Calculated properties

With r²SCAN, we obtain for SnZrAu2 in No. 139 a cell volume per atom of 20 Å³ per atom. Calculations on HfScS3 in No. 11 with r²SCAN yield a cell volume per atom of 21 Å³ per atom. With r²SCAN, we obtain for TiPu2K3S6 in No. 12 a cell volume per atom of 25 Å³ per atom. With r²SCAN, we obtain for Ni5Co2 in No. 15 a cell volume per atom of 11 Å³ per atom.